Computed values

According to PBEsol, CdCrMnO4 (C2/c) (+5.4% shear strain between [100] and [010]) has a magnetic moment of 0.0 μB per atom. According to PBE, CoLaO₃ (#74) has a magnetic moment of 0.3 μB per atom. Measurements on CoLaO3 (phase not stated) find a saturation moment per atom of 0.14 μB (epitaxial film under tensile strain). At the PBE level, TaMn2 (P63/mmc) (remark: doubtful) shows a magnetic moment of 0.2 μB per atom. According to PBEsol, Ni₄EuBaP₄ (#12) ((100) biaxial strain, ε = +1.2%) has a magnetic moment of 0.7 μB per atom.